Simulation summary

formula & case & method & remark & result \\
\hline
amorphous In-Ga-Zn oxide (In:Ga:Zn = 1:4:1) & O atom (bonded to 3 Ga; 2.88 Å from the defect) at an O vacancy (charge +2; the missing O was bonded to 1 In and 2 Ga; nearest metals Ga at 2.6 Å, In at 2.6 Å, Ga at 2.8 Å, Ga at 3.0 Å and Ga at 3.2 Å) & LAK on r2SCAN geometries & such values missed their lab check; a learned potential made the glass & ¹⁷O quadrupolar coupling constant C_Q 4.52 MHz \\
gallium zinc oxide (amorphous, 1 Ga per 2 Zn) & O atom (bonded to 1 Ga and 2 Zn; 2.63 Å from the defect) at an O vacancy (charge 0; the missing O was bonded to 3 Ga and 1 Zn; nearest metals Ga at 1.6 Å, Ga at 1.7 Å, Ga at 2.1 Å, Zn at 2.4 Å and Ga at 3.1 Å) & LAK on r2SCAN geometries & such values missed their lab check; a learned potential made the glass & ¹⁷O quadrupolar coupling constant C_Q 4.20 MHz \\
amorphous In-Ga oxide (In:Ga = 2:1) & O atom (bonded to 2 In and 1 Ga; 2.90 Å from the defect) at interstitial H (charge -1; as a hydroxyl; nearest metals In at 2.1 Å, In at 2.4 Å, In at 2.4 Å, In at 2.7 Å and In at 2.8 Å) & LAK on r2SCAN geometries & such values missed their lab check; a learned potential made the glass; the structure isn't a minimum in HSE06; it may ionize in a larger cell; metals trap two of the electrons, and in HSE06 such forms are almost never as stable as charge +1 & ¹⁷O quadrupolar coupling constant C_Q 3.73 MHz \\
indium zinc oxide (amorphous, 2 In per 1 Zn) & O atom (bonded to 2 In and 1 Zn; 1.77 Å from the defect) at interstitial H (charge -1; as a hydroxyl; nearest metals In at 2.6 Å, In at 2.8 Å, In at 2.8 Å, In at 2.8 Å and In at 3.2 Å) & LAK on r2SCAN geometries & such values missed their lab check; a learned potential made the glass; it may ionize in a larger cell; metals trap two of the electrons, and in HSE06 such forms are almost never as stable as charge +1; includes a lasting rearrangement of the glass & ¹⁷O quadrupolar coupling constant C_Q -3.45 MHz \\
amorphous In-Zn oxide (In:Zn = 1:3) & O atom (bonded to 4 Zn; 3.93 Å from the defect) at interstitial H (charge +1; as a hydroxyl; nearest metals Zn at 2.4 Å, Zn at 2.5 Å, Zn at 2.7 Å, In at 2.8 Å and Zn at 3.0 Å) & r2SCAN & such values missed their lab check; a learned potential made the glass; the sign means little, as η is near 1 & ¹⁷O quadrupolar coupling constant C_Q -2.07 MHz; quadrupolar asymmetry 0.95 \\
amorphous Ga-Zn oxide (Ga:Zn = 2:1) & O atom (bonded to 2 Ga and 1 Zn; to 3 Ga and 1 Zn without the defect; 2.04 Å from the defect) at an O vacancy (charge +2; the missing O was bonded to 2 Ga and 1 Zn; nearest metals Zn at 1.7 Å, Ga at 2.2 Å, Ga at 2.6 Å, Ga at 3.1 Å and Zn at 3.1 Å) & LAK on r2SCAN geometries & such values missed their lab check; a learned potential made the glass; includes a lasting rearrangement of the glass; the sign means little, as η is near 1 & ¹⁷O quadrupolar coupling constant C_Q 3.55 MHz \\
indium gallium oxide (amorphous, 1 In per 5 Ga) & O atom (bonded to 3 Ga at 1.85 to 1.98 Å), quenched sample no. 7, free of defects & LAK on r2SCAN geometries & such values missed their lab check; a learned potential made the glass & ¹⁷O quadrupolar coupling constant C_Q 5.07 MHz \\
amorphous InGaZnO4 of low density (5.53 g/cm³) & O atom (bonded to 3 In and 1 Zn; 2.89 Å from the defect) at an O vacancy with one H 2.7 Å away (charge -1; as H on metal; the missing O was bonded to 1 Ga and 2 Zn; the metals nearest to the vacant site are Ga at 1.4 Å, Zn at 1.8 Å, Ga at 2.9 Å, Zn at 3.4 Å and Ga at 3.7 Å) & r2SCAN & such values missed their lab check; a learned potential made the glass; metals trap two of the electrons, and in HSE06 such forms are almost never as stable as charge +1 & ¹⁷O quadrupolar coupling constant C_Q -2.41 MHz; quadrupolar asymmetry 0.59 \\
amorphous In-Ga-Zn oxide (In:Ga:Zn = 2:3:1) & O atom (bonded to 1 In, 1 Ga and 1 Zn; 3.05 Å from the defect) at interstitial H (charge -1; as a hydroxyl; nearest metals Ga at 2.6 Å, Ga at 2.6 Å, Ga at 2.8 Å, Ga at 3.4 Å and Zn at 3.4 Å) & r2SCAN & such values missed their lab check; a learned potential made the glass; it may ionize in a larger cell; metals trap two of the electrons, and in HSE06 such forms are almost never as stable as charge +1 & ¹⁷O quadrupolar coupling constant C_Q 4.92 MHz; quadrupolar asymmetry 0.48 \\
amorphous In-Ga-Zn oxide (In:Ga:Zn = 2:1:3) & O atom (bonded to 2 In and 1 Zn at 1.89 to 2.08 Å), defect-free, quenched sample 6 & LAK on r2SCAN geometries & such values missed their lab check; a learned potential made the glass & ¹⁷O quadrupolar coupling constant C_Q 4.38 MHz \\
a-In–Ga–Zn–O with cation ratio In:Ga:Zn = 2:1:2 & O atom (bonded to 1 In and 2 Ga; 2.64 Å from the defect) at an O vacancy (charge +2; the missing O was bonded to 2 In, 1 Ga and 1 Zn; nearest metals Ga at 1.6 Å, Zn at 1.9 Å, In at 2.5 Å, In at 2.7 Å and In at 3.3 Å) & LAK on r2SCAN geometries & such values missed their lab check; a learned potential made the glass; includes a lasting rearrangement of the glass & ¹⁷O quadrupolar coupling constant C_Q 6.38 MHz \\
gallium zinc oxide (amorphous, 1 Ga per 1 Zn) & O atom (bonded to 3 Ga; 2.88 Å from the defect) at an O vacancy holding two H (charge +2; as one H on metal and a hydroxyl; the missing O was bonded to 2 Ga and 1 Zn; nearest metals Ga at 1.8 Å, Zn at 2.2 Å, Ga at 2.9 Å, Zn at 3.1 Å and Ga at 3.2 Å) & r2SCAN & such values missed their lab check; a learned potential made the glass & ¹⁷O quadrupolar coupling constant C_Q 5.57 MHz; quadrupolar asymmetry 0.15 \\
a-In–Ga–Zn–O with cation ratio In:Ga:Zn = 5:1:3 & O atom (bonded to 1 Ga and 3 Zn; 3.90 Å from the defect) at an O vacancy (charge 0; the missing O was bonded to 2 In, 1 Ga and 1 Zn; nearest metals In at 1.7 Å, In at 1.9 Å, Zn at 2.6 Å, Ga at 3.2 Å and Ga at 3.3 Å) & r2SCAN & such values missed their lab check; a learned potential made the glass & ¹⁷O quadrupolar coupling constant C_Q 3.29 MHz; quadrupolar asymmetry 0.52 \\
Ga$_{2}$O$_{3}$ (amorphous) & O atom (bonded to 2 Ga at 1.77 to 1.79 Å), quenched sample no. 8, free of defects & r2SCAN with semicore states & such values missed their lab check; a learned potential made the glass & ¹⁷O quadrupolar coupling constant C_Q -5.72 MHz \\
indium zinc oxide (amorphous, 1 In per 2 Zn) & O atom (bonded to 1 In and 3 Zn; to 1 In and 4 Zn without the defect; 3.58 Å from the defect) at an O vacancy (charge +2; the missing O was bonded to 4 Zn; nearest metals Zn at 2.0 Å, Zn at 2.4 Å, Zn at 2.8 Å, Zn at 2.8 Å and Zn at 3.1 Å) & r2SCAN & such values missed their lab check; a learned potential made the glass; includes a lasting rearrangement of the glass & ¹⁷O quadrupolar coupling constant C_Q 3.08 MHz; quadrupolar asymmetry 0.59 \\
amorphous In-Zn oxide (In:Zn = 5:1) & O atom (bonded to 4 In; to 3 In without the defect; 3.73 Å from the defect) at an O vacancy (charge +2; the missing O was bonded to 3 In; nearest metals In at 2.1 Å, In at 2.1 Å, In at 2.7 Å, Zn at 3.0 Å and In at 3.8 Å) & LAK on r2SCAN geometries & such values missed their lab check; a learned potential made the glass & ¹⁷O quadrupolar coupling constant C_Q -1.73 MHz \\
indium gallium oxide (amorphous, 3 In per 1 Ga) & O atom (bonded to 2 In and 1 Ga; 2.88 Å from the defect) at interstitial H (charge +1; as a hydroxyl; nearest metals In at 2.5 Å, In at 2.7 Å, In at 2.9 Å, In at 3.0 Å and In at 3.1 Å) & HSE06 on r2SCAN geometries & such values missed their lab check; a learned potential made the glass & ¹⁷O quadrupolar coupling constant C_Q 6.05 MHz \\
a-In–Ga–Zn–O with cation ratio In:Ga:Zn = 1:1:2 & O atom (bonded to 4 Zn; 3.15 Å from the defect) at interstitial H (charge +1; as a hydroxyl; nearest metals Ga at 2.4 Å, Zn at 2.5 Å, Ga at 2.7 Å, Zn at 2.8 Å and In at 2.9 Å) & LAK on r2SCAN geometries & such values missed their lab check; a learned potential made the glass & ¹⁷O quadrupolar coupling constant C_Q -2.03 MHz \\
indium gallium oxide (amorphous, 1 In per 2 Ga) & O atom (bonded to 1 In and 2 Ga; 3.34 Å from the defect) at an O vacancy (charge 0; the missing O was bonded to 3 Ga; nearest metals Ga at 1.5 Å, Ga at 1.6 Å, Ga at 2.6 Å, In at 3.1 Å and Ga at 3.4 Å) & r2SCAN & such values missed their lab check; a learned potential made the glass & ¹⁷O quadrupolar coupling constant C_Q 5.41 MHz; quadrupolar asymmetry 0.40 \\
a-In–Ga–Zn–O with cation ratio In:Ga:Zn = 5:1:6 & O atom (bonded to 3 In and 1 Zn; 3.69 Å from the defect) at two interstitial H from a split H2 (charge 0; as one H on metal and a hydroxyl; the metals nearest to either H are Zn at 1.7 Å, Zn at 1.8 Å, In at 2.7 Å, Zn at 2.7 Å and Zn at 2.7 Å) & HSE06 on r2SCAN geometries & such values missed their lab check; a learned potential made the glass & ¹⁷O quadrupolar coupling constant C_Q 3.27 MHz \\
indium gallium oxide (amorphous, 1 In per 1 Ga) & O atom (bonded to 3 Ga; 3.24 Å from the defect) at an O vacancy with one H 3.2 Å away (charge -1; as H on metal; the missing O was bonded to 3 In and 1 Ga; the metals nearest to the vacant site are Ga at 1.7 Å, In at 1.8 Å, In at 2.5 Å, Ga at 3.6 Å and Ga at 3.7 Å) & HSE06 on r2SCAN geometries & such values missed their lab check; a learned potential made the glass; metals trap two of the electrons, and in HSE06 such forms are almost never as stable as charge +1 & ¹⁷O quadrupolar coupling constant C_Q 5.16 MHz \\
amorphous In-Ga-Zn oxide (In:Ga:Zn = 3:2:1) & O atom (neighbours Ga at 1.84 Å (which has 4 O), In at 2.12 Å (5 O), In at 2.21 Å (6 O); 2.47 Å from the defect) at an O vacancy (charge 0; the missing O was bonded to 2 In and 2 Ga; nearest metals Ga at 1.7 Å, Ga at 1.8 Å, In at 2.0 Å, In at 2.4 Å and In at 3.5 Å) & r2SCAN & such values missed their lab check; a learned potential made the glass; includes a lasting rearrangement of the glass & ¹⁷O quadrupolar coupling constant C_Q 4.23 MHz; quadrupolar asymmetry 0.13 \\
amorphous In-Ga-Zn oxide (In:Ga:Zn = 10:1:1) & O atom (bonded to 3 In at 2.10 to 2.18 Å), defect-free, quenched sample 6 & r2SCAN with semicore states & such values missed their lab check; a learned potential made the glass & ¹⁷O quadrupolar coupling constant C_Q 2.41 MHz \\
a-In–Ga–Zn–O with cation ratio In:Ga:Zn = 1:1:4 & O atom (bonded to 2 In and 2 Zn; 2.69 Å from the defect) at interstitial H (charge -1; as H on metal; nearest metals Zn at 1.7 Å, In at 2.0 Å, Zn at 2.8 Å, In at 3.3 Å and Zn at 3.4 Å) & HSE06 on r2SCAN geometries & such values missed their lab check; a learned potential made the glass; usually not the lowest form at this charge & ¹⁷O quadrupolar coupling constant C_Q 3.26 MHz \\
a-In–Ga–Zn–O with cation ratio In:Ga:Zn = 3:1:1 & O atom (bonded to 3 In; 2.90 Å from the defect) (the lower in coupling of 2 such) at interstitial H (charge -1; as H on metal; nearest metals In at 1.8 Å, In at 2.2 Å, In at 2.8 Å, Ga at 3.6 Å and In at 3.6 Å) & HSE06 on r2SCAN geometries & such values missed their lab check; a learned potential made the glass; the structure isn't a minimum in HSE06; usually not the lowest form at this charge; includes a lasting rearrangement of the glass & ¹⁷O quadrupolar coupling constant C_Q 4.63 MHz \\
a-In–Ga–Zn–O with cation ratio In:Ga:Zn = 2:1:1 & O atom (bonded to 2 In and 1 Ga at 1.88 to 2.25 Å), quenched sample no. 8, free of defects & r2SCAN with semicore states & such values missed their lab check; a learned potential made the glass & ¹⁷O quadrupolar coupling constant C_Q 3.34 MHz \\
gallium zinc oxide (amorphous, 5 Ga per 1 Zn) & O atom (bonded to 3 Ga; 2.69 Å from the defect) at an O vacancy (charge +2; the missing O was bonded to 3 Ga; nearest metals Ga at 2.0 Å, Ga at 2.1 Å, Ga at 2.7 Å, Ga at 2.9 Å and Ga at 3.3 Å) & HSE06 on r2SCAN geometries & such values missed their lab check; a learned potential made the glass; includes a lasting rearrangement of the glass & ¹⁷O quadrupolar coupling constant C_Q 6.01 MHz \\
a-In–Ga–Zn–O with cation ratio In:Ga:Zn = 1:3:2 & O atom (bonded to 1 Ga and 2 Zn at 1.80 to 1.97 Å), quenched sample no. 8, free of defects & LAK on r2SCAN geometries & such values missed their lab check; a learned potential made the glass & ¹⁷O quadrupolar coupling constant C_Q 4.54 MHz \\
a-In–Ga–Zn–O with cation ratio In:Ga:Zn = 1:3:6 & O atom (bonded to 1 In, 1 Ga and 1 Zn at 1.83 to 2.06 Å), quenched sample no. 5, free of defects & LAK on r2SCAN geometries & such values missed their lab check; a learned potential made the glass & ¹⁷O quadrupolar coupling constant C_Q 3.16 MHz \\